{"formula": "4H-SiC", "sg": "P63mc", "case": "interstitial C, 4H polytype, charge -2, on the C site with 4 Si at 1.89 Å", "xc": "r2SCAN", "remark": "such values missed their lab check", "defect-induced change in the 1s binding energy of one carbon atom 0.0 Å from the center of the defect (initial-state model, relative to the perfect crystal) [eV]": -2.31, "defect-induced change in the 1s binding energy of one carbon atom 1.5 Å from the center of the defect (initial-state model, relative to the perfect crystal) [eV]": -1.73, "defect-induced change in the 1s binding energy of one carbon atom 2.4 Å from the center of the defect (initial-state model, relative to the perfect crystal) [eV]": -1.44, "defect-induced change in the 1s binding energy of one carbon atom 2.6 Å from the center of the defect (initial-state model, relative to the perfect crystal) [eV]": -1.30, "defect-induced change in the 1s binding energy of one carbon atom 2.7 Å from the center of the defect (initial-state model, relative to the perfect crystal) [eV]": -1.08, "defect-induced change in the 1s binding energy of one carbon atom 2.9 Å from the center of the defect (initial-state model, relative to the perfect crystal) [eV]": -0.87}
{"formula": "C", "sg": "Fd-3m", "case": "As on C's site next to B on C's site, charge 0", "xc": "r2SCAN", "remark": "such values missed their lab check", "average change in carbon 1s binding energy from its perfect-crystal value for 3 atoms 1.9 Å from the defect center (initial-state approximation) [eV]": -1.17, "average change in carbon 1s binding energy from its perfect-crystal value for 3 atoms 2.2 Å from the defect center (initial-state approximation) [eV]": -0.19, "average change in carbon 1s binding energy from its perfect-crystal value for 5 atoms 2.6 Å from the defect center (initial-state approximation) [eV]": -0.06, "average change in carbon 1s binding energy from its perfect-crystal value for 3 atoms 3.1 Å from the defect center (initial-state approximation) [eV]": -0.27, "average change in carbon 1s binding energy from its perfect-crystal value for 3 atoms 3.4 Å from the defect center (initial-state approximation) [eV]": 0.29}